With DFT (PBEsol), we obtain for a neutral missing Co atom (site 5 of 7) in Co7PdSi2Ge2 in Pm, no. 6 (pure-element reservoirs, 24-atom supercell) a defect formation energy of 1.37 eV.